First-principles data

GeSb2Zn (P-4m2, no. 115), sheet, 1 layer by rev-vdW-DF2 -> density of states within about 0.2 eV of the Fermi energy 0.278 states/eV per atom
ordered Ta0.5Nb0.5C (P-3m1, no. 164) by DFT-PBEsol -> density of states within about 0.2 eV of the Fermi energy 0.444 states/eV per atom, mean Fermi speed 4.353 10⁵ m/s
krutaite (CuSe2), (001) face, 9.1 Å film by DFT (LDA) -> density of states within about 0.2 eV of the Fermi energy 0.652 states/eV per atom
C2Ge2Si3Ta (11-20) surface (P3m1, no. 156), 6.7 Å film by DFT-r2SCAN -> density of states within about 0.2 eV of the Fermi energy 0.288 states/eV per atom
NiSi2, (111) film, about 9 Å thick, with Pt for the outermost Si by DFT (LDA) -> density of states within about 0.2 eV of the Fermi energy 0.439 states/eV per atom
Fe2LaSi2 (100) surface (I4/mmm, no. 139), 4.1 Å film by DFT (LDA) (remark: doubtful) -> density of states within about 0.2 eV of the Fermi energy 1.376 states/eV per atom
HfTe2 (P-3m1), sheet, 1 layer by PBE+D3(BJ) -> density of states within about 0.2 eV of the Fermi energy 0.291 states/eV per atom
AgAl (P-6m2), (11-20) surface, 5.9 Å film by DFT (LDA) (remark: doubtful) -> density of states within about 0.2 eV of the Fermi energy 0.309 states/eV per atom
CdSnTe3 (R3m), (11-20) surface, 6.6 Å film by DFT-PBE -> density of states within about 0.2 eV of the Fermi energy 0.503 states/eV per atom
ordered TiSi1.5Ge0.5 (100) surface (C2, no. 5), 4.2 Å film by optB88-vdW -> density of states within about 0.2 eV of the Fermi energy 0.641 states/eV per atom
δ′-NTi2 (110) surface, 7.3 Å film by DFT-PBEsol -> density of states within about 0.2 eV of the Fermi energy 0.884 states/eV per atom
Cu3Ni (Pmmm, no. 47) by DFT-PBEsol (remark: doubtful) -> density of states within about 0.2 eV of the Fermi energy 0.506 states/eV per atom
ordered Zr0.5Ti0.5Si (010) surface (Pmc2_1, no. 26), 15.4 Å film by DFT (LDA) -> density of states within about 0.2 eV of the Fermi energy 0.620 states/eV per atom
ordered PtGe0.5Si0.5 (001) surface (P2_1, no. 4), 16.3 Å film by r²SCAN+D3(BJ)-ATM+SOC -> density of states within about 0.2 eV of the Fermi energy 0.272 states/eV per atom
Cu, (111) film, about 10 Å thick by DFT-PBEsol -> density of states within about 0.2 eV of the Fermi energy 0.317 states/eV per atom
Al2CuNi (010) surface (Cm, no. 8), 8.7 Å film by DFT-r2SCAN -> density of states within about 0.2 eV of the Fermi energy 0.386 states/eV per atom
HfN4NbTi2 (010) surface (C2/m, no. 12), 7.6 Å film by DFT-PBEsol -> density of states within about 0.2 eV of the Fermi energy 0.583 states/eV per atom
AsCr, (010) film, about 7 Å thick, with Sb for the outermost As by DFT (LDA) -> density of states within about 0.2 eV of the Fermi energy 0.798 states/eV per atom, spin polarisation in the vicinity of the Fermi level 35.71 %, largest atomic spin magnetic moment 2.710 Bohr magnetons
CSi (100) surface (Pmma, no. 51), 4.5 Å film by DFT-r2SCAN -> density of states within about 0.2 eV of the Fermi energy 0.440 states/eV per atom
epsilon-Cu3Sn (Pmmn, no. 59) by RPBE -> density of states within about 0.2 eV of the Fermi energy 0.264 states/eV per atom
CdGeI6 (P312, no. 149) by PBE+D3(BJ) (remark: doubtful) -> density of states within about 0.2 eV of the Fermi energy 0.469 states/eV per atom
Ti (Fm-3m, no. 225) by DFT-PBE -> density of states within about 0.2 eV of the Fermi energy 1.648 states/eV per atom, mean Fermi speed 3.542 10⁵ m/s
Co2GaLiO4 (010) surface (C2/m, no. 12), 4.2 Å film by r²SCAN+rVV10 -> density of states within about 0.2 eV of the Fermi energy 1.047 states/eV per atom
HfSiTa (010) surface (Pnma, no. 62), 7.2 Å film by optB88-vdW -> density of states within about 0.2 eV of the Fermi energy 0.792 states/eV per atom
HfSe4Sn (C2/m, no. 12), sheet, 2 layers by PBE+D3(BJ) -> density of states within about 0.2 eV of the Fermi energy 0.219 states/eV per atom
Pt2Mo-type Ni2V (Immm, no. 71) by DFT-PBEsol -> density of states within about 0.2 eV of the Fermi energy 0.855 states/eV per atom, mean Fermi speed 3.478 10⁵ m/s
C40 VSi2 (P6422), (0001) surface, 8.5 Å film by DFT (LDA) -> density of states within about 0.2 eV of the Fermi energy 0.876 states/eV per atom, spin polarisation in the vicinity of the Fermi level -0.71 %, largest atomic spin magnetic moment 0.621 Bohr magnetons
Zn2C (P42/mnm) by DFT-r2SCAN -> density of states within about 0.2 eV of the Fermi energy 0.082 states/eV per atom
ordered ZnSnSe1.5Te1.5 (Cm, no. 8), sheet, 1 layer by PBEsol+D3(BJ) -> density of states within about 0.2 eV of the Fermi energy 0.333 states/eV per atom
ordered Co2Hf0.5Zr0.5Si2 (010) surface (C2/m, no. 12), 5.5 Å film by DFT-r2SCAN -> density of states within about 0.2 eV of the Fermi energy 0.926 states/eV per atom
lacunar spinel GaMo4S8 (001) surface (F-43m, no. 216), 14.5 Å film by AM05 -> density of states within about 0.2 eV of the Fermi energy 0.540 states/eV per atom, largest atomic spin magnetic moment 0.003 Bohr magnetons
AgPbSn (Fmmm, no. 69) by DFT-r2SCAN -> density of states within about 0.2 eV of the Fermi energy 0.369 states/eV per atom